Calculated properties

r2SCAN meta-GGA predicts that an H atom (neighbours Zn at 1.58 Å (which has 3 O), Zn at 1.74 Å (4 O); nearest O at 2.48 and 2.63 Å) at interstitial H (charge -1; as H on metal; nearest metals Zn at 1.6 Å, Zn at 1.7 Å, Zn at 3.0 Å, Ga at 3.1 Å and Zn at 3.2 Å) in am-InGaZnO4 (remark: such values missed their lab check, which had only other elements; a learned potential made the glass; usually not the lowest form at this charge) has a NQCC C_Q for ²H of 0.078 MHz and a quadrupole asymmetry parameter η of 0.27.